Compound, Space group, System, Functional, Remark, Result
wurtzite AlN, P63mc, "vacancy of Al next to interstitial H, in its lowest form at each charge", r2SCAN meta-GGA, not checked against measurements, "relaxation volume in charge state -1 with the Fermi level at the valence band maximum 2.9 Å3; defect relaxation volume in charge state -1 at EF = E_CBM -3.8 Å3; dE_f/dε_∥ ((001) biaxial strain, tension positive, charge state -1, EF = E_VBM) -201 meV/%; dE_f/dε for uniaxial stress ∥ [100] (ε > 0 in tension, q = -1, EF = E_VBM, min. over orientations) -83 meV/%; maximum strain derivative of the defect formation energy over orientations, uniaxial tension along [100], charge state -1, Fermi level at the VBM -66 meV/%"
N on O's site in amorphous In-Ga-Zn oxide (In:Ga:Zn = 2:3:1), -, "at an O site originally bonded to Ga at 1.84 Å, Ga at 1.87 Å, In at 2.07 Å", HISS, "a learned potential made the glass; not checked against measurements, and a related check on crystals missed; one site in one model", "O vacancy filling energy relative to ½N2 (q = 0 empty, q = -1 filled, EF at the CBM, negative if exothermic) -0.50 eV; O vacancy filling energy relative to ½N2 (q = +2 empty, q = -1 filled, EF at the CBM, negative if exothermic) -3.03 eV"
"H-transfer step from adsorbed CH3C(C)CH3 to the W(110) surface, CH3C(C)CH3* → CH3C(C)CH2* + H*", -, -, rev-vdW-DF2, not checked against measurements, "energy change of the surface reaction, each species adsorbed on its own -0.70 eV"
(2×2)-O_hcp/Ru(0001) at θ_O = 0.25, -, "Si atom (in ClHSi; bonded to H and Cl, and to O and 2 Ru of the surface) of reacted SiH3Cl (split into ClHSi (on O and Ru) and 2 × H (on Ru)), surface coverage 0.99 nm⁻²", r2SCAN on r2SCAN+rVV10 geometries, other products may be lower, "ground-state Bader charge of Si 2.35 e; Bader charge of Si with the core hole (hole charge included) 1.66 e; screening electrons gained by the adsorbate with the core hole (Bader count, which overstates charge transfer) 1.17"
IGZO (InGaZnO4), #10, "vacancy-Al pair (V_Ga–Al_Ga), Ga and Zn ordered in rows, charge -2, spin 1/2, about Cs symmetry, nucleus: Al with 5 O at 1.81 to 1.91 Å, part of the defect, 1.83 Å from the atom with the most spin", PBEsol on HSE06 geometries, -, local spin population from Voronoi analysis -0.009 electrons
substitutional rhodium on an tantalum site in a-Ta50N32O18, -, averaged over sites, PBEsol on r2SCAN geometries, not checked against measurements; a learned potential made the glass; some hops differ from the host atom's; sites were chosen for an easy hop of the host's atom, binding energy to a neighboring Ta vacancy (positive = attractive) -0.23 eV
amorphous SiO2 with 4.1 OH per nm², -, "band of the symmetric N-C stretch of CH3 bonded to N (mixed with the rock of CH3 bonded to N; 2 modes per cell) at the reacting site before the step O-H* + O-Hf(C5H5)(NMe2)2* → (O)2Hf(C5H5)(NMe2)* + HNMe2 (earlier: HfCp(NMe2)3 binds at O-H and loses NMe2 as HNMe2), 1.5 nm² cell", rev-vdW-DF2, "such values missed their lab check in r2SCAN+rVV10; one small patch, and a learned potential made the glass", intensity-weighted ⟨ν̃_harm⟩ 918 1/cm
C replacing O in the TiN(001)/m-ZrO2(010)/TiN(001) MIM stack, -, "3.1 Å from the electrode's outer plane at interface 1, in the monoclinic ZrO2, at a site bonded to 1 Ti + 2 Zr, 9.2×10¹³ per cm²", HSE06 hybrid DFT, one site in one model; the defect moves or rebonds away from this site, "number of electrons the electrode gains from the defect, from Bader analysis -0.61; charge state of the C atom by Bader charge partitioning -1.85 e"
"stack of MoSe2, MoSe2 and WSe2 (bottom to top) in AbA BaB CbC stacking", -, "anion positions in capital letters, lowest plane first, strained to remove the lattice mismatch", optB86b-vdW, not checked against measurements, "interlayer gap d between layers 1 and 2 from the bottom, measured between facing atomic planes 3.173 Å; interlayer gap d between layers 2 and 3 from the bottom, measured between facing atomic planes 3.179 Å"
the gas-phase abstraction Ru(cymene)(chd) + H → Ru(cyclo[C(C(CH3)2)CHCHC(CH3)CHCH])(chd) + H2, -, "chd: 1,3-cyclohexadiene, cymene: p-cymene", ωB97M-V//ωB97X-D3(BJ), this method missed its lab check on activation energies, "ΔH‡ (298 K, doublet path, vs. separated reactants) 16.8 kJ mol⁻¹"
palladium monosilicide (PdSi), #62, 0.2 atomic percent excess silicon, r2SCAN + transition-state theory with r2SCAN vibrations, this method missed its lab check on diffusion in compounds; a lower path may exist, "activation energy for net-transport (not tracer) diffusion of Si along the b axis at 300 °C 1.17 eV; log10 of the mass-transport (non-tracer) diffusion coefficient of Si along the b axis in cm²/s at 100 °C -23.4; log10 of the mass-transport (non-tracer) diffusion coefficient of Si along the b axis in cm²/s at 300 °C -17.8; log10 of the mass-transport (non-tracer) diffusion coefficient of Si along the b axis in cm²/s at 400 °C -16.3; frequency factor D0 of the silicon net-transport diffusivity (not the tracer value), b-axis direction 3e-08 cm²/s; activation volume for net-transport (non-tracer) diffusion of Si along the b axis 0.67 atomic volumes"
gaseous CH3OO, -, name: methylperoxyl radical, ωB97X-D3(BJ), -, Hirshfeld partial charge on the CH3 unit 0.16 e; lowest O Hirshfeld atomic charge -0.13 e; most positive O net atomic charge by Hirshfeld partitioning -0.02 e; unpaired spin population on the CH3 group from Hirshfeld analysis 0.03; min. Hirshfeld spin on one O atom 0.31; most positive spin population of an individual oxygen atom from Hirshfeld analysis 0.67